{"formula": "Mn3Al4", "sg": "Immm", "xc": "DFT-r2SCAN", "K_0 [GPa]": 73}